{"formula": "ZnInAlO4", "sg": "Imma", "xc": "r²SCAN", "calculated energy gap [eV]": 2.80}
{"formula": "Ca₂MoWO₈", "sg": "I4̄, no. 82", "xc": "DFT-LDA", "remark": "doubtful", "orientationally averaged effective hole mass (harmonic average) [m_0]": 2.071}
{"formula": "ZrNb₂Mn₈Al", "sg": "P3m1, no. 156", "xc": "GGA-PBE", "enthalpy of formation [eV per atom]": -0.22}
{"formula": "VZrCN", "sg": "P3m1, no. 156", "xc": "GGA-PBEsol", "magnetic moment [μ_B/atom]": 0.07}
{"formula": "CuPt-type InGaAs₂", "case": "(112̄0)-oriented surface, 10.6 Å film", "xc": "PBEsol+D3", "remark": "doubtful: it includes the strain energy of another functional's geometry", "γ_surf [J m-2]": 0.71}
{"formula": "Ga₂AlAs₃", "sg": "P1, no. 1", "case": "Si substitutional on Al (site 1 of 2), 1 in 4", "xc": "optB88-vdW", "remark": "doubtful: it includes the strain energy of another functional's geometry", "substitution energy [eV]": 1.83}
{"formula": "tetragonal PbTiO3", "sg": "P4mm", "xc": "GGA-PBE", "ε(0)": 33.2, "expt.": "static permittivity 190 (ceramic, bulk)"}
{"formula": "yttrium niobate", "sg": "P2/c, no. 13", "case": "(001)-oriented surface, 5.3 Å film", "xc": "GGA-PBEsol", "γ_surf [J m-2]": 0.94}
{"formula": "WMo", "case": "(001) film, about 10 Å thick ({211} on the underlying cubic axes), with Ge for the outermost W", "xc": "GGA-PBE", "DOS within ~0.2 eV of E_F [states/eV per atom]": 0.531}
{"formula": "Ga₅P₂As₂Sb", "sg": "R3m, no. 160", "xc": "GGA-PBE", "lattice parameter a [angstrom]": 4.062, "c [angstrom]": 49.86, "density ρ [g/cm³]": 4.770, "mean distance to the closest neighbouring atom [angstrom]": 2.448, "closest atom–atom distance [angstrom]": 2.372}
{"formula": "TaNb", "case": "(100) film, about 10 Å thick ({100} on the underlying cubic axes), with Ti for the outermost Nb", "xc": "GGA-PBEsol", "mean distance to the closest neighbouring atom [angstrom]": 2.758, "vertical distance between the top and bottom atoms [angstrom]": 7.881, "nearest-neighbour separation between a substitutional atom and the host film [angstrom]": 2.748}
{"formula": "HfZr₂N₃", "sg": "P3̄m1, no. 164", "case": "(101̄0)-oriented surface, 11.2 Å film", "xc": "DFT-LDA", "calculated energy gap [eV]": 0.00}
{"formula": "Sn₂S₃Se", "sg": "R3̄m, no. 166", "xc": "GGA-PBEsol", "bulk elastic modulus [GPa]": 40}
{"formula": "InAlCO", "sg": "P3m1", "xc": "DFT-LDA", "remark": "doubtful", "DOS within ~0.4 eV of E_F [states/eV per atom]": 0.114}
{"formula": "CoCu", "sg": "C2/m, no. 12", "case": "(100)-oriented surface, 16.2 Å film", "xc": "vdW-DF-cx", "WF [eV]": 4.84}
{"formula": "roquesite (copper indium sulfide)", "case": "(110)-oriented surface, 3.9 Å film", "xc": "GGA-PBEsol", "remark": "doubtful: it includes the strain energy of another functional's geometry", "γ_surf [J m-2]": 0.42}